Calculated properties

Q: What does DD-PBE0 on HSE06 geometries give for an oxygen interstitial paired with a hafnium-on-indium substitution in bixbyite In2O3 in Ia-3, #206 (charge 0, spin 1/2, on the In site with 6 O at a mean 2.19 Å, about C1 symmetry, nucleus: In with 6 O at 2.12 to 2.27 Å, 2.58 Å from the atom with the most spin) (remark: this charge is never the stable one; the sign means little, as η is near 1)?
A: The ¹¹⁵In nuclear quadrupole coupling constant is -157 MHz.